With r²SCAN with spin–orbit coupling, we obtain for BiBr2F (Immm) a spin-splitting energy ΔE (VB) of 0.00 meV, a coefficient α of the SOC-induced valence-band spin splitting of 0.00 eV Å, a conduction-electron spin splitting of 0.00 meV and a coefficient α of the linear-in-k spin splitting in the conduction band of 0.00 eV Å. Calculations on monoclinic In₃SbTe₆ (P2₁/m) with r²SCAN with spin–orbit coupling yield a spin-splitting energy ΔE (VB) of 0.00 meV, a coefficient α of the SOC-induced valence-band spin splitting of 0.00 eV Å, a conduction-electron spin splitting of 0.00 meV and a coefficient α of the linear-in-k spin splitting in the conduction band of 0.00 eV Å.